DFT results

Calculations on the O vacancy next to interstitial H (V_O–H_i) in m-ZrO2 (charge -2, spin 1/2, on the O site with 4 Zr at a mean 2.21 Å, about C1 symmetry, nucleus: Zr with 1 H at 1.98 Å and 6 O at 2.12 to 2.31 Å, 3.28 Å from the atom with the most spin) with r2SCAN on HSE06 geometries (remark: hardly checked against measurements for such a metal; the orbital term is left out, and may be large; the isotropic part lacks core polarization; in a test radical the isotropic part was over 25% off the all-electron value) yield an anisotropic component (A∥ − A_iso)/2 of the ⁹¹Zr hyperfine tensor of -5.35 MHz.
Calculations on Zr on Si's site next to a vacancy of Si in α-quartz SiO2 [P3221] (charge -1, spin 1/2, about C1 symmetry, nucleus: Zr with 6 O at 1.96 to 2.42 Å, part of the defect, 2.42 Å from the atom with the most spin) with HSE (remark: the isotropic part lacks core polarization) yield an anisotropic component (A∥ − A_iso)/2 of the ⁹¹Zr hyperfine tensor of 0.31 MHz.
With DD-PBE0 on HSE06 geometries, we obtain for La on the Hf site (La_Hf) in ordered Hf0.5Zr0.5O2 [Pc] (polar orthorhombic phase, Hf and Zr in alternate (001) planes, charge +2, spin 3/2, about C1 symmetry, nucleus: Zr with 7 O at 2.03 to 2.28 Å, 7.65 Å from the atom with the most spin) (remark: a lower, rearranged state exists; the defect's images may have set the spin's place; the isotropic part lacks core polarization) an anisotropic component (A∥ − A_iso)/2 of the ⁹¹Zr hyperfine tensor of -1.87 MHz.